Formula  Symmetry  Functional  Lowest zone-centre optic mode frequency (negative when imaginary) [cm-1]
trigonal HgPbS3Sn  No. 156  PET-OMAD-S (machine-learned potential)  48.40
trigonal NbV5  No. 164  PBEsol  141.1